First-principles data

compound  space group  case  method  remark  Ni 2p core-level binding energy shift relative to interstitial Ni in charge state 0 [eV]  initial-state Ni 2p binding-energy shift with respect to the Ni interstitial with charge 0 [eV]  core-hole screening contribution to the Ni 2p binding-energy shift with respect to the nickel interstitial with charge 0 [eV]
diamond cubic Si  Fd-3m  S on Si's site next to interstitial Ni, charge +2, atom: Ni with 1 S at 2.16 Å and 5 Si at 2.26 to 2.57 Å, part of the defect  r2SCAN ΔSCF  such values missed their lab check, which had only other elements; one k-point can split like atoms by about 0.3 eV  1.04  1.14  -0.10